Simulation summary

When LaAcCs2Se4 (space group P2/m, #10) is calculated with r²SCAN, the lowest Γ-point phonon frequency excluding acoustic modes (imaginary reported as negative) is 42.27 cm-1, the average high-frequency dielectric constant is 4.613 and the long-wavelength index of refraction (isotropic average) is 2.148. We ran HSE on Ni5Ta (space group P-62m, #189) (uniaxial [0001] strain of -4.5%, laterally clamped) and found that its lowest Γ-point phonon frequency excluding acoustic modes (imaginary reported as negative) is 153.1 cm-1. We ran GGA-PBEsol on Bi2MgSrCs2 (space group P-4m2, #115) and found that its lowest Γ-point phonon frequency excluding acoustic modes (imaginary reported as negative) is 39.42 cm-1. When BiK3Se4 (space group C2/m, #12) (cell parameters taken from Ag3BiSe4) is calculated with HSE, the lowest Γ-point phonon frequency excluding acoustic modes (imaginary reported as negative) is -63.77 cm-1. When A15 SnMo3 ((110)-plane biaxial strain: -0.8%) is calculated with PET-MAD-S 1.6 (machine-learned potential), the lowest Γ-point phonon frequency excluding acoustic modes (imaginary reported as negative) is 107.7 cm-1. When GeH3Cl (space group Cmc2_1, #36) is calculated with r2SCAN+D3(BJ), the lowest Γ-point phonon frequency excluding acoustic modes (imaginary reported as negative) is 49.65 cm-1. When TaMoVCrC2 (space group P4mm) (-2% uniaxial strain along [110]) is calculated with r²SCAN, the lowest Γ-point phonon frequency excluding acoustic modes (imaginary reported as negative) is 141.7 cm-1. When Sc2Se3 (space group C2/m) is calculated with LDA, the lowest Γ-point phonon frequency excluding acoustic modes (imaginary reported as negative) is 61.35 cm-1. When Zn3MgS2Te2 (space group Amm2, #38) is calculated with GGA-PBEsol, the lowest Γ-point phonon frequency excluding acoustic modes (imaginary reported as negative) is 42.47 cm-1. We ran r²SCAN on PbGe2Si5 (space group P3m1) and found that its lowest Γ-point phonon frequency excluding acoustic modes (imaginary reported as negative) is 37.99 cm-1. When SiGe (space group Amm2, #38) is calculated with PET-OMat-S (machine-learned potential), the lowest Γ-point phonon frequency excluding acoustic modes (imaginary reported as negative) is 67.57 cm-1. We ran PET-MAD-S 1.6 (machine-learned potential) on AlBP2 (space group P-4m2, #115) (under 8 GPa) and found that its lowest Γ-point phonon frequency excluding acoustic modes (imaginary reported as negative) is 193.2 cm-1.